Relaxed structures from a DFT study of B on Si's site next to Si on N's site in Si3N4 (P63/m)

They can include metastable forms and reference structures, such as a clean host or a free molecule. Learned potentials proposed many of the starting structures, and made any amorphous part.

A periodic cell (BN95Si72, charge -2), relaxed in HSE06:
168
Lattice="0 -13.173 0 11.4082 -6.5865 0 -3.8027 6.5865 11.6245" pbc="T T T"
N 8.633 -15.382 0.724
Si 5.403 -14.712 0.722
Si 10.033 -14.349 0.725
N 5.218 -12.984 0.73
N 8.983 -11.221 0.717
Si 7.393 -10.529 0.711
N 4.824 -8.782 0.733
N 7.573 -8.827 0.719
Si 1.601 -8.109 0.73
Si 9.133 -8.076 0.712
Si 6.225 -7.746 0.729
N 1.413 -6.371 0.725
N 8.717 -6.419 0.715
N 5.149 -4.623 0.734
Si 3.579 -3.903 0.731
N 1.012 -2.157 0.716
N 3.795 -2.187 0.729
Si 2.417 -1.128 0.718
N 1.534 -11.044 0.794
Si -0.165 -10.522 0.788
N 0.013 -8.765 0.771
Si 8.962 -5.438 2.114
Si 7.818 -15.857 2.181
N 6.231 -15.144 2.186
N 2.397 -13.361 2.181
N 9.99 -13.384 2.179
Si 5.209 -12.037 2.189
Si 9.818 -11.659 2.167
Si 2.264 -11.622 2.207
N 3.86 -10.98 2.237
N 6.614 -11.033 2.17
Si 4.029 -9.263 2.187
N 2.454 -8.533 2.191
N 10.019 -8.531 2.157
N 6.139 -6.798 2.19
Si 1.374 -5.425 2.175
Si 6.003 -5.07 2.176
N -0.005 -4.38 2.168
N 2.772 -4.4 2.187
N 7.584 -4.383 2.195
Si 0.192 -2.655 2.16
N 10.386 -17.599 2.258
N 8.618 -15.338 3.64
Si 5.393 -14.698 3.64
Si 10.032 -14.334 3.632
N 5.218 -12.979 3.647
N 8.991 -11.197 3.618
Si 7.403 -10.498 3.611
N 4.829 -8.768 3.649
N 7.603 -8.78 3.618
Si 1.597 -8.109 3.633
Si 9.189 -8.085 3.613
Si 6.22 -7.738 3.635
N 1.406 -6.379 3.629
N 8.991 -6.37 3.619
N 5.171 -4.611 3.636
Si 3.588 -3.908 3.635
N 1.011 -2.164 3.615
N 3.796 -2.193 3.636
Si 2.417 -1.145 3.626
N 1.398 -11.187 3.657
Si -0.207 -10.512 3.664
N 0.006 -8.786 3.653
Si 5.191 -12.022 5.103
Si 2.218 -11.647 5.104
N 3.811 -10.979 5.106
N 6.598 -11.008 5.051
Si 4.019 -9.266 5.095
N 2.433 -8.559 5.089
N -1.404 -6.791 5.082
N 6.195 -6.788 5.089
Si 1.382 -5.432 5.082
Si 8.983 -5.429 5.071
Si -1.583 -5.064 5.068
Si 6.016 -5.062 5.083
N 0.007 -4.388 5.06
N 2.785 -4.412 5.088
N 7.605 -4.383 5.089
Si 0.208 -2.67 5.068
Si 7.811 -2.667 5.092
N -1.373 -1.956 5.067
N 6.222 -1.971 5.099
N 2.39 -0.202 5.084
N -1.017 2.171 5.116
N 8.614 -15.333 6.547
N 9.006 -11.187 6.512
Si 7.4 -10.51 6.504
N -0.003 -8.78 6.548
N 4.822 -8.756 6.544
N 7.611 -8.785 6.512
Si 1.594 -8.116 6.541
Si 9.2 -8.101 6.527
Si -1.383 -7.734 6.543
Si 6.23 -7.745 6.539
N 1.418 -6.392 6.528
N 9.001 -6.374 6.533
N 5.182 -4.613 6.536
Si 3.597 -3.91 6.54
N 1.023 -2.181 6.516
N 3.796 -2.195 6.541
Si 2.414 -1.152 6.535
N 5.195 -12.962 6.554
N 1.372 -11.196 6.55
Si -0.213 -10.497 6.556
Si 5.385 -1.503 6.555
N 6.586 -11.014 7.91
N 0.056 -4.393 7.932
N 3.785 -10.971 7.987
Si 4.019 -9.272 8
N 2.432 -8.557 7.994
N -1.405 -6.775 7.987
N 6.186 -6.796 7.991
Si 1.405 -5.45 7.985
Si 6.012 -5.071 7.991
Si -1.539 -5.036 7.963
N 2.81 -4.445 7.985
N 7.598 -4.379 7.991
Si 0.224 -2.675 7.978
Si 7.797 -2.654 8.003
N -1.35 -1.942 7.97
N 6.213 -1.949 8.01
N 2.337 -0.213 7.981
Si -2.431 1.162 7.989
Si 2.204 1.516 8.006
N -1.032 2.187 7.999
Si 5.162 -12.027 8.059
Si 7.44 -10.522 9.381
N -0.007 -8.774 9.449
N 7.619 -8.765 9.395
Si 6.23 -7.761 9.445
N 1.416 -6.398 9.441
N 5.179 -4.635 9.443
N -2.269 -4.457 9.376
Si 3.59 -3.943 9.447
N 1.02 -2.196 9.433
N 3.769 -2.241 9.446
Si -2.203 -1.521 9.434
Si 2.421 -1.16 9.442
N -2.392 0.216 9.441
N 1.347 1.963 9.447
N -2.791 4.43 9.448
N 4.833 -8.796 9.456
Si 1.601 -8.126 9.456
Si -1.385 -7.715 9.451
Si 5.329 -1.491 9.456
N 4.916 0.166 9.457
Si -0.223 2.683 9.452
Si 6.799 -11.928 10.896
N 3.776 -11.072 10.902
Si 4.036 -9.376 10.902
N 2.443 -8.603 10.901
N -1.379 -6.76 10.897
N 6.202 -6.802 10.897
Si 1.369 -5.447 10.898
Si 6.021 -5.075 10.892
Si -1.612 -5.02 10.897
N 2.793 -4.463 10.892
N 0.019 -4.392 10.897
N 7.602 -4.376 10.893
Si 0.216 -2.679 10.896
Si 7.783 -2.642 10.895
N 6.181 -1.985 10.896
N -1.356 -1.937 10.894
N 2.3 -0.235 10.898
B 4.881 1.041 10.9
Si -2.428 1.163 10.896
Si 2.185 1.492 10.902
N -1.031 2.189 10.903

A periodic cell (BN95Si72, charge -1, net moment 1 μB), relaxed in HSE06:
168
Lattice="0 -13.173 0 11.4082 -6.5865 0 -3.8027 6.5865 11.6245" pbc="T T T"
N 8.687 -15.404 0.726
Si 5.645 -14.551 0.723
Si 10.039 -14.325 0.728
N 5.323 -12.853 0.72
N 8.974 -11.215 0.722
N 1.377 -11.13 0.73
Si -0.232 -10.493 0.734
Si 7.395 -10.497 0.717
N -0.007 -8.79 0.73
N 7.6 -8.788 0.721
N 4.816 -8.741 0.725
Si 1.578 -8.12 0.729
Si 9.189 -8.123 0.725
Si 6.232 -7.74 0.722
N 1.31 -6.425 0.727
N 9.036 -6.396 0.729
N 5.124 -4.799 0.724
B 3.616 -4.317 0.726
Si 3.766 -2.399 0.726
N 0.791 -2.076 0.726
Si 2.151 -1.013 0.727
N 2.868 -4.627 2.106
N 10.391 -17.597 2.198
Si 7.889 -15.877 2.195
N 6.407 -15.021 2.215
N 9.973 -13.386 2.187
N 2.235 -13.286 2.212
Si 5.191 -11.97 2.185
Si 9.816 -11.661 2.179
Si 2.188 -11.576 2.201
N 6.592 -10.958 2.192
N 3.798 -10.949 2.184
Si 4.012 -9.235 2.179
N 9.972 -8.591 2.207
N 2.425 -8.545 2.185
N 6.241 -6.821 2.194
Si 1.389 -5.465 2.164
Si 8.986 -5.447 2.186
Si 6.005 -5.1 2.152
N 0.002 -4.405 2.181
N 7.606 -4.408 2.171
Si 0.153 -2.687 2.188
Si 3.596 -3.96 3.527
Si 5.416 -14.683 3.597
Si 10.039 -14.324 3.647
N 5.187 -12.954 3.62
N 8.981 -11.21 3.636
Si 7.402 -10.495 3.643
N 0.001 -8.777 3.643
N 4.814 -8.752 3.638
Si 1.588 -8.107 3.642
Si 6.228 -7.747 3.643
N 1.356 -6.398 3.641
N 9.021 -6.382 3.648
N 5.205 -4.607 3.614
N 1.012 -2.19 3.619
N 3.808 -2.204 3.558
Si 2.408 -1.148 3.594
N 8.69 -15.403 3.661
N 1.376 -11.13 3.666
Si -0.226 -10.484 3.66
N 7.599 -8.786 3.675
Si 9.179 -8.108 3.654
N 2.792 -4.42 5.029
Si 5.175 -12.018 5.082
Si 2.204 -11.646 5.094
N 3.799 -10.975 5.091
N 6.585 -11.005 5.088
Si 4.008 -9.259 5.087
N 2.428 -8.549 5.096
N -1.415 -6.793 5.102
N 6.196 -6.788 5.088
Si 1.381 -5.433 5.07
Si 8.99 -5.429 5.1
Si -1.589 -5.068 5.089
Si 6.017 -5.061 5.069
N -0.001 -4.39 5.089
N 7.61 -4.391 5.092
Si 0.213 -2.676 5.081
Si 7.828 -2.678 5.09
N -1.373 -1.969 5.096
N 6.243 -1.958 5.066
N 2.385 -0.204 5.065
N -1.015 2.174 5.12
N 8.627 -15.349 6.548
N 5.207 -12.971 6.531
N 8.98 -11.204 6.538
Si 7.394 -10.5 6.539
N 4.823 -8.764 6.534
N 7.605 -8.782 6.548
Si 9.198 -8.102 6.546
Si 6.223 -7.74 6.537
N 1.406 -6.377 6.532
N 9.016 -6.378 6.55
N 5.178 -4.611 6.521
Si 3.588 -3.915 6.49
N 1.023 -2.176 6.532
N 3.803 -2.196 6.496
Si 5.397 -1.524 6.517
Si 2.424 -1.151 6.519
N 1.375 -11.202 6.555
Si -0.212 -10.5 6.585
N 0.001 -8.781 6.569
Si 1.594 -8.102 6.551
Si -1.381 -7.739 6.558
Si 5.182 -12.022 7.986
N 3.806 -10.98 7.986
N 6.588 -11.007 7.986
Si 4.022 -9.266 7.989
N 2.438 -8.544 8.003
N -1.415 -6.792 8.014
N 6.186 -6.788 7.984
Si 1.378 -5.428 7.981
Si -1.594 -5.06 7.994
Si 6.012 -5.063 7.977
N -0.001 -4.386 7.985
N 2.786 -4.413 7.958
N 7.603 -4.389 7.985
Si 0.211 -2.671 7.985
Si 7.817 -2.676 7.996
N -1.369 -1.962 7.992
N 6.23 -1.971 7.974
N 2.396 -0.205 7.976
Si -2.422 1.156 8.009
Si 2.214 1.522 8.004
N -1.011 2.17 8.047
Si 7.38 -10.485 9.439
N 4.886 -8.818 9.417
N 7.606 -8.777 9.448
Si 6.235 -7.737 9.436
N 1.389 -6.365 9.444
N 5.177 -4.621 9.431
N -2.425 -4.543 9.421
Si 3.598 -3.908 9.41
N 1.014 -2.165 9.435
N 3.796 -2.2 9.386
Si -2.214 -1.52 9.443
Si 5.376 -1.524 9.418
Si 2.426 -1.161 9.424
N -2.446 0.19 9.438
N 5.215 0.201 9.436
N 0.006 -8.79 9.516
Si 1.614 -8.094 9.472
Si -1.394 -7.735 9.485
N 1.402 1.977 9.46
Si -0.206 2.627 9.549
N -2.792 4.398 9.458
Si 5.182 -12.035 10.898
N 3.803 -10.995 10.906
N 6.588 -11.012 10.896
Si 4.085 -9.29 10.882
N 2.604 -8.434 10.855
N 6.169 -6.799 10.893
N -1.565 -6.699 10.868
Si 1.39 -5.383 10.88
Si 6.012 -5.073 10.89
Si -1.613 -4.99 10.885
N -0.003 -4.362 10.892
N 2.791 -4.371 10.866
N 7.606 -4.405 10.894
Si 7.758 -2.687 10.888
Si 0.211 -2.649 10.894
N -1.376 -1.958 10.898
N 6.169 -2.005 10.867
N 2.439 -0.235 10.875
Si -2.414 1.122 10.914
Si 2.202 1.486 10.921
N -0.935 1.961 10.97

A periodic cell (BN95Si72, charge +2), relaxed in HSE06:
168
Lattice="0 -13.173 0 11.4082 -6.5865 0 -3.8027 6.5865 11.6245" pbc="T T T"
B 5.999 -14.226 0.623
N 8.615 -15.334 0.732
Si 10.035 -14.315 0.726
N 5.372 -12.941 0.7
N 1.376 -11.151 0.722
N 8.985 -11.208 0.719
Si -0.228 -10.494 0.726
Si 7.417 -10.489 0.712
N -0.018 -8.787 0.733
N 7.635 -8.789 0.713
N 4.823 -8.734 0.731
Si 1.579 -8.137 0.73
Si 9.215 -8.102 0.715
Si 6.256 -7.762 0.718
N 1.362 -6.418 0.726
N 9.017 -6.377 0.722
N 5.223 -4.908 0.708
N 1.044 -2.171 0.727
Si 2.322 -14.176 0.75
Si 3.647 -4.3 0.768
Si 4.153 -2.246 1.462
N 6.064 -15.054 1.953
Si 7.801 -15.886 2.128
N 10.381 -17.585 2.185
N 9.992 -13.371 2.175
N 2.254 -13.278 2.218
Si 5.207 -11.963 2.166
Si 2.189 -11.554 2.195
Si 9.803 -11.65 2.177
N 3.812 -10.963 2.158
N 6.606 -10.973 2.175
Si 4.016 -9.233 2.185
N 2.409 -8.572 2.199
N 10.049 -8.549 2.174
N 6.262 -6.858 2.205
Si 1.298 -5.517 2.2
Si 8.996 -5.444 2.18
Si 6.052 -5.17 2.185
N 2.773 -4.623 2.216
N -0.009 -4.399 2.177
N 7.59 -4.401 2.17
Si 0.207 -2.691 2.173
N 3.802 -2.202 3.298
N 8.53 -15.3 3.58
Si 5.435 -14.595 3.6
Si 9.992 -14.317 3.624
N 5.212 -12.924 3.614
N 8.981 -11.213 3.633
Si -0.237 -10.495 3.649
Si 7.41 -10.498 3.64
N -0.052 -8.787 3.644
N 4.816 -8.759 3.648
Si 9.209 -8.106 3.633
N 9.017 -6.381 3.635
N 5.198 -4.629 3.609
Si 3.585 -4.04 3.61
N 1.025 -2.207 3.632
Si 2.324 -1.098 3.611
N 1.372 -11.135 3.658
N 7.628 -8.796 3.651
Si 1.554 -8.143 3.662
Si 6.244 -7.777 3.659
N 1.336 -6.428 3.665
N 6.197 -1.972 5.024
Si 5.184 -11.987 5.098
Si 2.207 -11.631 5.091
N 3.798 -10.97 5.083
N 6.591 -10.994 5.086
Si 4 -9.249 5.101
N 2.405 -8.569 5.116
N -1.434 -6.801 5.085
N 6.2 -6.801 5.092
Si 1.358 -5.455 5.092
Si 8.985 -5.436 5.093
Si -1.599 -5.075 5.089
Si 6.024 -5.084 5.087
N -0.005 -4.401 5.088
N 2.783 -4.423 5.069
N 7.602 -4.391 5.068
Si 0.201 -2.69 5.095
Si 7.8 -2.68 5.063
N -1.367 -1.966 5.087
N 2.401 -0.205 5.066
N -1.033 2.183 5.103
N 3.8 -2.2 6.431
N 8.606 -15.343 6.509
N 5.21 -12.966 6.525
N 1.367 -11.215 6.545
N 8.98 -11.209 6.541
Si 7.4 -10.496 6.543
N 7.605 -8.782 6.542
Si 9.196 -8.104 6.541
Si -1.39 -7.743 6.541
N 1.411 -6.385 6.549
N 9.019 -6.378 6.545
N 5.186 -4.614 6.527
Si 3.6 -3.922 6.523
N 1.02 -2.183 6.534
Si 5.386 -1.513 6.517
Si 2.414 -1.161 6.522
Si -0.216 -10.501 6.56
N -0.009 -8.784 6.583
N 4.804 -8.754 6.554
Si 1.583 -8.111 6.581
Si 6.22 -7.747 6.551
Si 5.186 -12.016 7.988
N 3.801 -10.979 7.989
N 6.585 -10.997 7.989
Si 4.001 -9.26 8.008
N -1.401 -6.8 8.003
N 6.193 -6.793 7.995
Si 1.38 -5.417 7.982
Si -1.59 -5.068 7.993
Si 6.025 -5.07 7.985
N -0.001 -4.387 7.991
N 2.792 -4.408 7.974
N 7.613 -4.39 7.984
Si 0.206 -2.671 7.992
Si 7.821 -2.677 7.976
N -1.375 -1.968 7.992
N 6.236 -1.965 7.959
N 2.41 -0.218 7.971
Si -2.416 1.155 8
Si 2.216 1.508 7.988
N -1.011 2.185 8.025
N 2.408 -8.556 8.056
Si 7.39 -10.494 9.441
N 7.598 -8.782 9.449
Si 6.222 -7.739 9.447
N 1.398 -6.35 9.445
N -2.424 -4.595 9.439
N 5.193 -4.62 9.436
Si 3.618 -3.914 9.419
N 1.026 -2.176 9.438
N 3.835 -2.21 9.384
Si -2.218 -1.528 9.443
Si 5.414 -1.516 9.426
Si 2.45 -1.189 9.411
N -2.412 0.194 9.443
N 5.219 0.207 9.437
N -2.769 4.404 9.435
N 4.813 -8.759 9.458
Si 1.595 -8.057 9.519
Si -1.376 -7.738 9.462
N 1.394 1.953 9.456
Si -0.191 2.658 9.482
N 0.014 -8.784 9.608
Si 5.19 -12.017 10.89
N 3.799 -10.967 10.898
N 6.584 -10.996 10.896
Si 4.015 -9.256 10.905
N 6.192 -6.79 10.899
N -1.426 -6.743 10.894
Si 1.403 -5.378 10.864
Si 6.019 -5.066 10.891
Si -1.59 -5.009 10.892
N 0.014 -4.371 10.918
N 2.804 -4.38 10.877
N 7.613 -4.39 10.903
Si 7.829 -2.679 10.885
Si 0.219 -2.648 10.898
N -1.377 -1.973 10.9
N 6.252 -1.961 10.885
N 2.475 -0.266 10.86
Si -2.449 1.121 10.9
Si 2.26 1.433 10.863
N -0.997 2.088 10.918
N 2.479 -8.378 11.017

A periodic cell (BN95Si72, charge +1, net moment 1 μB), relaxed in HSE06:
168
Lattice="0 -13.173 0 11.4082 -6.5865 0 -3.8027 6.5865 11.6245" pbc="T T T"
N 8.694 -15.39 0.723
B 5.857 -14.387 0.729
Si 10.051 -14.325 0.727
N 5.346 -12.968 0.728
N 8.976 -11.214 0.723
N 1.386 -11.123 0.718
Si -0.225 -10.486 0.724
Si 7.404 -10.496 0.718
N 0.006 -8.783 0.734
N 7.618 -8.79 0.714
N 4.825 -8.74 0.73
Si 1.597 -8.134 0.731
Si 9.199 -8.109 0.713
Si 6.247 -7.751 0.719
N 1.362 -6.417 0.724
N 9.028 -6.383 0.721
N 5.226 -4.858 0.713
Si 3.635 -4.266 0.744
N 0.906 -2.144 0.714
Si 2.16 -0.972 0.74
Si 3.965 -2.144 1.265
N 6.353 -14.974 2.073
N 10.404 -17.594 2.187
Si 7.866 -15.852 2.156
N 9.998 -13.382 2.183
N 2.17 -13.252 2.215
Si 5.205 -11.988 2.165
Si 9.798 -11.664 2.179
Si 2.187 -11.535 2.195
N 3.815 -10.965 2.166
N 6.597 -10.973 2.181
Si 4.027 -9.242 2.188
N 2.431 -8.56 2.2
N 10.011 -8.567 2.184
N 6.255 -6.836 2.202
Si 1.311 -5.511 2.197
Si 9.005 -5.44 2.179
Si 6.071 -5.131 2.182
N 2.785 -4.62 2.203
N -0.014 -4.409 2.18
N 7.621 -4.389 2.177
Si 0.168 -2.699 2.177
N 3.822 -2.175 3.202
Si 5.495 -14.615 3.541
N 8.638 -15.361 3.628
Si 10.029 -14.321 3.641
N 5.196 -12.937 3.619
N 8.979 -11.216 3.637
Si 7.404 -10.499 3.64
N -0.014 -8.781 3.649
Si 9.194 -8.107 3.64
N 9.023 -6.381 3.637
N 5.206 -4.613 3.61
Si 3.6 -3.998 3.579
N 1.027 -2.21 3.618
Si 2.338 -1.098 3.582
N 1.386 -11.109 3.665
Si -0.227 -10.485 3.651
N 4.82 -8.758 3.651
N 7.616 -8.793 3.658
Si 1.583 -8.135 3.665
Si 6.239 -7.764 3.654
N 1.353 -6.42 3.664
N 2.793 -4.4 5.048
N 6.219 -1.969 5.016
Si 5.183 -12 5.087
Si 2.213 -11.632 5.087
N 3.804 -10.972 5.089
N 6.59 -10.999 5.087
Si 4.009 -9.253 5.106
N 2.422 -8.56 5.126
N -1.413 -6.796 5.098
N 6.197 -6.797 5.094
Si 1.375 -5.444 5.089
Si 8.991 -5.435 5.092
Si -1.592 -5.073 5.09
Si 6.024 -5.075 5.085
N 0.003 -4.397 5.087
N 7.607 -4.394 5.081
Si 0.208 -2.686 5.087
Si 7.822 -2.683 5.067
N -1.367 -1.969 5.086
N 2.399 -0.208 5.051
N -1.022 2.178 5.103
N 3.804 -2.197 6.42
N 8.613 -15.345 6.524
N 5.211 -12.968 6.522
N 1.372 -11.216 6.544
N 8.983 -11.207 6.539
Si 7.4 -10.499 6.541
N 7.606 -8.783 6.543
Si 9.199 -8.106 6.54
N 1.424 -6.379 6.549
N 9.022 -6.38 6.543
N 5.182 -4.615 6.528
Si 3.599 -3.917 6.515
N 1.024 -2.181 6.529
Si 5.396 -1.514 6.493
Si 2.418 -1.158 6.511
Si -0.211 -10.501 6.559
N -0.002 -8.783 6.59
N 4.809 -8.757 6.561
Si 1.592 -8.107 6.59
Si -1.386 -7.743 6.551
Si 6.221 -7.746 6.551
Si 5.185 -12.018 7.983
N 3.802 -10.981 7.988
N 6.588 -11.002 7.987
Si 4.001 -9.261 8.017
N -1.406 -6.8 8.01
N 6.192 -6.794 7.996
Si 1.384 -5.428 7.996
Si -1.588 -5.065 7.992
Si 6.017 -5.072 7.987
N 0.004 -4.392 7.99
N 2.79 -4.409 7.969
N 7.607 -4.393 7.985
Si 0.21 -2.676 7.987
Si 7.812 -2.679 7.975
N -1.371 -1.969 7.989
N 6.225 -1.972 7.951
N 2.405 -0.217 7.966
Si -2.42 1.153 7.998
Si 2.216 1.511 7.989
N -1.013 2.183 8.02
N 2.407 -8.559 8.068
Si 7.39 -10.493 9.438
N 7.598 -8.782 9.449
Si 6.219 -7.743 9.449
N -2.416 -4.565 9.427
N 5.18 -4.627 9.437
Si 3.602 -3.918 9.423
N 1.023 -2.179 9.436
N 3.813 -2.211 9.376
Si -2.215 -1.534 9.441
Si 5.39 -1.519 9.41
Si 2.437 -1.181 9.411
N -2.421 0.187 9.435
N 5.216 0.204 9.432
N -2.79 4.397 9.438
N 4.819 -8.767 9.46
Si -1.398 -7.738 9.472
N 1.398 -6.365 9.457
N 1.392 1.959 9.453
Si -0.198 2.658 9.481
N 0 -8.782 9.628
Si 1.606 -8.079 9.557
Si 5.195 -12.02 10.889
N 3.811 -10.973 10.894
N 6.599 -11.01 10.893
Si 4.021 -9.251 10.925
N 6.194 -6.794 10.9
N -1.519 -6.725 10.878
Si 1.404 -5.419 10.9
Si 6.004 -5.076 10.894
Si -1.595 -4.995 10.886
N 0.019 -4.386 10.917
N 2.795 -4.39 10.882
N 7.597 -4.402 10.895
Si 0.225 -2.665 10.898
Si 7.776 -2.689 10.871
N -1.366 -1.972 10.896
N 6.203 -1.982 10.867
N 2.458 -0.253 10.861
Si -2.46 1.113 10.893
Si 2.262 1.455 10.87
N -1.007 2.063 10.899
N 2.488 -8.418 11.036

A periodic cell (BN95Si72), relaxed in HSE06:
168
Lattice="0 -13.173 0 11.4082 -6.5865 0 -3.8027 6.5865 11.6245" pbc="T T T"
N 8.714 -15.409 0.721
Si 10.049 -14.329 0.727
N 5.381 -12.929 0.727
N 8.966 -11.216 0.724
N 1.389 -11.115 0.717
Si -0.223 -10.485 0.723
Si 7.393 -10.491 0.718
N 0.01 -8.782 0.734
N 7.612 -8.782 0.714
N 4.822 -8.734 0.728
Si 1.598 -8.131 0.731
Si 9.192 -8.105 0.712
Si 6.242 -7.743 0.718
N 1.348 -6.417 0.723
N 9.028 -6.379 0.72
N 5.211 -4.849 0.714
Si 3.609 -4.24 0.745
N 0.858 -2.135 0.71
Si 2.145 -0.997 0.738
B 5.709 -14.475 0.768
Si 3.972 -2.124 1.182
N 6.423 -14.941 2.114
Si 5.215 -11.993 2.147
N 10.41 -17.598 2.186
Si 7.874 -15.83 2.165
N 9.994 -13.386 2.186
N 2.158 -13.254 2.208
Si 9.789 -11.668 2.18
Si 2.192 -11.542 2.191
N 3.815 -10.961 2.173
N 6.591 -10.944 2.19
Si 4.028 -9.245 2.187
N 9.997 -8.569 2.188
N 2.435 -8.549 2.199
N 6.252 -6.826 2.2
Si 1.307 -5.511 2.199
Si 9.001 -5.432 2.177
Si 6.068 -5.113 2.178
N 2.781 -4.639 2.209
N -0.023 -4.412 2.181
N 7.624 -4.381 2.178
Si 0.156 -2.699 2.175
N 3.824 -2.179 3.195
Si 5.508 -14.623 3.521
N 8.675 -15.387 3.646
Si 10.037 -14.326 3.647
N 5.19 -12.937 3.615
N 8.975 -11.214 3.639
Si -0.224 -10.485 3.649
Si 7.4 -10.49 3.642
N -0.004 -8.782 3.65
Si 9.189 -8.1 3.641
N 9.023 -6.376 3.636
N 5.202 -4.611 3.611
Si 3.597 -3.982 3.567
N 1.025 -2.21 3.612
Si 2.357 -1.109 3.565
N 1.388 -11.108 3.663
N 4.818 -8.751 3.652
N 7.612 -8.783 3.669
Si 1.588 -8.132 3.666
Si 6.235 -7.755 3.652
N 1.341 -6.42 3.67
N 2.791 -4.396 5.044
N 6.226 -1.962 5.02
N 2.398 -0.211 5.042
Si 5.181 -12.004 5.075
Si 2.213 -11.636 5.082
N 3.803 -10.97 5.091
N 6.587 -10.994 5.089
Si 4.009 -9.253 5.106
N 2.424 -8.554 5.128
N -1.411 -6.794 5.102
N 6.194 -6.792 5.095
Si 1.375 -5.439 5.09
Si 8.989 -5.43 5.09
Si -1.592 -5.071 5.09
Si 6.02 -5.069 5.082
N 0.001 -4.393 5.087
N 7.605 -4.392 5.086
Si 0.21 -2.682 5.081
Si 7.824 -2.68 5.068
N -1.367 -1.965 5.085
N -1.018 2.175 5.103
N 3.805 -2.194 6.419
N 8.615 -15.345 6.53
N 5.209 -12.964 6.52
N 1.371 -11.216 6.54
N 8.982 -11.205 6.54
Si 7.397 -10.498 6.54
N 7.606 -8.78 6.544
Si 9.198 -8.104 6.539
Si 6.219 -7.743 6.55
N 9.02 -6.378 6.541
N 5.178 -4.614 6.528
Si 3.595 -3.913 6.51
N 1.023 -2.177 6.526
Si 5.398 -1.511 6.486
Si 2.42 -1.155 6.504
Si -0.21 -10.501 6.558
N -0.002 -8.782 6.589
N 4.809 -8.756 6.561
Si 1.593 -8.104 6.593
Si -1.386 -7.742 6.554
N 1.423 -6.375 6.551
N 6.223 -1.968 7.949
Si 5.182 -12.014 7.979
N 3.8 -10.977 7.985
N 6.588 -11.002 7.986
Si 3.999 -9.257 8.02
N -1.41 -6.798 8.012
N 6.19 -6.792 7.995
Si 1.384 -5.429 8.004
Si -1.587 -5.063 7.994
Si 6.012 -5.071 7.986
N 0.004 -4.39 7.987
N 2.786 -4.402 7.966
N 7.602 -4.391 7.984
Si 0.211 -2.675 7.985
Si 7.808 -2.676 7.977
N -1.37 -1.967 7.987
N 2.402 -0.212 7.96
Si -2.424 1.155 7.996
Si 2.213 1.515 7.988
N -1.016 2.183 8.017
N 2.406 -8.557 8.066
Si 7.391 -10.493 9.438
N 7.598 -8.782 9.448
Si 6.216 -7.745 9.448
N -2.414 -4.559 9.426
N 5.172 -4.625 9.434
Si 3.597 -3.906 9.419
N 1.02 -2.171 9.433
N 3.808 -2.199 9.365
Si -2.216 -1.533 9.441
Si 5.383 -1.512 9.404
Si 2.432 -1.172 9.41
N -2.433 0.185 9.43
N 5.214 0.211 9.429
N -2.798 4.396 9.44
N 4.826 -8.774 9.456
Si -1.404 -7.737 9.478
N 1.4 -6.364 9.461
N 1.385 1.958 9.45
Si -0.205 2.659 9.483
N -0.007 -8.781 9.629
Si 1.614 -8.083 9.573
Si 5.189 -12.013 10.888
N 3.81 -10.968 10.893
N 6.604 -11.015 10.892
Si 4.008 -9.234 10.93
N 6.191 -6.796 10.899
N -1.547 -6.725 10.877
Si 1.419 -5.424 10.92
Si 5.992 -5.079 10.894
Si -1.591 -4.997 10.887
N 0.02 -4.384 10.908
N 2.79 -4.36 10.872
N 7.584 -4.404 10.891
Si 0.226 -2.668 10.896
Si 7.758 -2.689 10.87
N -1.364 -1.965 10.895
N 6.185 -1.983 10.86
N 2.453 -0.244 10.86
Si -2.471 1.112 10.891
Si 2.255 1.471 10.875
N -1.018 2.048 10.89
N 2.495 -8.427 11.022
